| compound | system | theory | Hf–Si separation [Å] | r(Hf-Cl) (center to ligand) [Å] | bond angle ∠(Cl–Hf–Cl) [degrees] | angle between the Hf–Cl and Hf–Si bonds [degrees] |
|---|---|---|---|---|---|---|
| gaseous Hf(SiCl3)Cl3 | name: trichloro(trichlorosilyl)hafnium | ωB97X-D3(BJ) | 2.679 | 2.309 | 115 | 103 |